clean TiN(100), tricarbonyl(trimethylenemethane)ruthenium adsorbed on a full inhibitor layer of p-toluidine (bound by toluidine → C7H8N* + ½ H2; 5.6 per nm²), less one molecule per cell,, supercell area of 1.78 nm²
functional: r2SCAN+rVV10
remark: not checked against measurements; its electronic state is in doubt
energy change on adsorption of the intact molecule (negative if bound): -0.50 eV

clean W(110), reaction C2H5S* → C2H5* + S* at a full inhibitor layer of diethyl sulfide (bound by Et2S → C2H5S* + C2H5*; 2.7 per nm²), supercell area of 1.48 nm²
functional: transition-state theory on optB88-vdW//r2SCAN+rVV10
remark: r2SCAN+rVV10 missed its lab check on layers' densities and losses; the loss may only thin the layer; the product can fall back, so it assumes a further step that takes 1 s; the products may lie far above their lowest places; with estimated vibrations
log10 of the site-normalised net rate (s⁻¹) at 150 °C, parallel reactions not considered: 10.2
log10 of the site-normalised net rate (s⁻¹) at 250 °C, parallel reactions not considered: 8.5
log10 of the site-normalised net rate (s⁻¹) at 350 °C, parallel reactions not considered: 7.1
log10 of the site-normalised net rate (s⁻¹) at 450 °C, parallel reactions not considered: 6.1

wurtzite-structure (B4) CoO(0001) with 5.7 bridging OH per nm², standing in for the native oxide of cobalt, reaction Ru(tmm)(CO)3 → Ru(tmm)(CO)2* + CO (Ru(tmm)(CO)3 = tricarbonyl(trimethylenemethane)ruthenium) at a full inhibitor layer of ethanol (bound by EtOH + OH* → C2H5O* + H2O; 5.7 per nm²), less one molecule per cell,, supercell area of 1.40 nm²
functional: r2SCAN+rVV10
remark: not checked against measurements; from a constrained structure, not a true saddle
ΔE_TS (vs. separated reactants): 2.15 eV
ΔE‡ (from the adsorbed state): 2.57 eV
inhibitor-induced shift in transition-state energy (inhibited minus uninhibited surface, each at its best site): 1.46 eV

bare cubic TaN(100), distorted, reaction EtOH → OEt* + H* (by O-H scission, with the H going to the surface's N; EtOH = ethanol), 1.54 nm² cell, gas at 10 Pa
functional: transition-state theory on r2SCAN+rVV10
remark: this method missed its lab check on sticking probabilities; a structure isn't fully relaxed; the ideal slab's distortion is peculiar to this cell; the product can fall back, so it assumes a further step that takes 1 s
log10 of the site-normalised net rate (s⁻¹) at 150 °C, parallel reactions not considered: 4.6
log10 of the site-normalised net rate (s⁻¹) at 250 °C, parallel reactions not considered: 4.5
log10 of the site-normalised net rate (s⁻¹) at 350 °C, parallel reactions not considered: 2.3
log10 of the site-normalised net rate (s⁻¹) at 450 °C, parallel reactions not considered: 0.2

H-terminated Ru(0001) with one H atom in every fcc hollow, reaction MoOCl4 → MoOCl3* + Cl*, supercell area of 1.01 nm²
functional: r2SCAN+rVV10
remark: not checked against measurements
reaction energy with the products still adsorbed, referenced to the separated reactants: -0.58 eV

amorphous WO3 with 4.1 OH/nm² (model of the native oxide on W), H2 adsorbed on a full inhibitor layer of trimethoxy(propyl)silane (bound by Si(nPr)(OMe)3 + H* → SiC5H13O2* + CH4O; 2.0 per nm²), supercell area of 1.46 nm²
functional: r2SCAN+rVV10
remark: one patch of a glass that a learned potential made
supercell dipole moment change due to adsorption, positive when the positive end points to the vacuum: -0.03 e Å
adsorption-energy ZPE correction: 0.05 eV
ΔS_ads (harmonic, 250 °C, 1 bar): -69 J/(mol K)

amorphous Si3N4 with surface densities of 4.3 NH2 and 4.3 NH per nm², reaction N-H* + HfCl4 → N-HfCl3* + HCl at a full inhibitor layer of phenol (bound by phenol → C6H5O* + H*; 1.7 per nm²), lateral cell area 1.16 nm², under 10 Pa of gas
functional: transition-state theory on r2SCAN+rVV10
remark: not checked against measurements; its edge-sharing tetrahedra may be unusually reactive; one patch of a glass that a learned potential made; the slab has a lower form; with estimated vibrations
log10 of the site-normalised net rate (s⁻¹) at 150 °C, parallel reactions not considered: 4.1
log10 of the site-normalised net rate (s⁻¹) at 250 °C, parallel reactions not considered: 4.1
log10 of the site-normalised net rate (s⁻¹) at 350 °C, parallel reactions not considered: 4.1

ZnO(0001) (wurtzite, hydroxylated, bridging OH 5.6/nm²), reaction [C4H9S]* + Hf(NMe2)4 → NMe2* + [C4H9S]Hf(NMe2)3 (Hf(NMe2)4 = tetrakis(dimethylamido)hafnium) at a full inhibitor layer of butanethiol (bound by BuSH + OH* → C4H9S* + H2O; 5.5 per nm²), lateral cell area 1.44 nm², under 10 Pa of gas
functional: transition-state theory on rev-vdW-DF2//r2SCAN+rVV10
remark: not checked against measurements; from a constrained structure, not a true saddle; the polar slab has an unscreened field; with estimated vibrations
Arrhenius activation energy referenced to the adsorbed state at 250 °C: 7.30 eV
log10(k/s⁻¹) from the adsorbed state at 250 °C: -62.7
log10 of the fraction of impinging molecules that react at 250 °C: -78.2